Calculated properties

DFT-LDA predicts that the (001) surface of MoInO4 in P21/c (7.3 Å film) has a magnetic moment of 0.00 μB/atom.
HSE06 hybrid DFT predicts that InPu in P4/mmm, No. 123 has a magnetic moment of 2.84 μB/atom.
HSE06 hybrid DFT gives Al2Mn3B2 in Cmmm, No. 65 a magnetic moment of 0.60 μB/atom.
DFT (PBEsol) gives the (001) surface of MnCr5Ta6 in Immm, No. 71 (6.5 Å film) a magnetic moment of 0.38 μB/atom.
HSE06+D3(BJ) predicts that VZrHfTe2Se4 in P1, No. 1 has a magnetic moment of 0.15 μB/atom.
r2SCAN meta-GGA gives Fe4AsPO11 in P1, No. 1 (remark: not the ground state) a magnetic moment of 1.18 μB/atom.
HISS predicts that the (110) surface of CoPtCu2 in P4mm (3.8 Å film) has a magnetic moment of 0.60 μB/atom.
HISS predicts that a thin (110)-oriented layer of Ni4PtFeMn4 (about 9 Å thick (on the ordered crystal's own axes), with Pd for the outermost Mn) has a magnetic moment of 2.00 μB/atom.
HISS gives HfVSe3Te in Cm a magnetic moment of 0.26 μB/atom.
DFT (PBEsol) gives a thin (001)-oriented layer of InTi (about 10 Å thick ({10-10} on the underlying hexagonal axes), with Cd for the outermost In) a magnetic moment of 0.59 μB/atom.
DFT (PBEsol) gives the (110) surface of MgCo5Ga4 in P4/mmm (6.1 Å film) a magnetic moment of 0.21 μB/atom.
r2SCAN meta-GGA gives the (100) surface of RuMnScSi2 in I-4m2, No. 119 (5.8 Å film) a magnetic moment of 0.66 μB/atom.
r2SCAN meta-GGA gives the (001) surface of CuRb2Cl2Br2 in Cmce, No. 64 (3.6 Å film) a magnetic moment of 0.14 μB/atom.
HSE06 hybrid DFT gives SrCu3O4 in Cmmm (remark: doubtful) a magnetic moment of 0.12 μB/atom.
AM05 predicts that V2Te3 in R-3, No. 148 (remark: not the ground state) has a magnetic moment of 0.67 μB/atom.
HSE06 hybrid DFT gives the (101) surface of Zr3Fe2Rh in P4/mmm (12.0 Å film) a magnetic moment of 0.42 μB/atom.
HSE06 hybrid DFT gives the (110) surface of RuCoGa2 in Fm-3m (6.2 Å film) (remark: doubtful) a magnetic moment of 0.33 μB/atom.
DFT (PBEsol) gives the (101) surface of Mn5WTi4 in P4/mmm, No. 123 (11.6 Å film) a magnetic moment of 0.34 μB/atom.
DFT (PBEsol) gives a thin (10-10)-oriented layer of SnInPd4Ca2 (about 8 Å thick, with Eu for the outermost Ca) a magnetic moment of 0.89 μB/atom.
BEEF-vdW gives Ru6Mn3CrNb2 in C2/m, No. 12 a magnetic moment of 1.07 μB/atom.
HSE06 hybrid DFT gives MnAgSe2 in R3m, No. 160 (remark: not the ground state) a magnetic moment of 1.00 μB/atom.
r2SCAN+rVV10 predicts that the (100) surface of PtCo2W in I-4m2, No. 119 (9.1 Å film) has a magnetic moment of 0.73 μB/atom.
DFT (PBEsol) gives a thin (111)-oriented layer of Co6Hf2B (about 9 Å thick (on the ordered crystal's own axes), with Ni for the outermost Co) a magnetic moment of 0.08 μB/atom.
DFT (PBEsol) predicts that Hf4Mn3Ir in Pmmm has a magnetic moment of 0.14 μB/atom.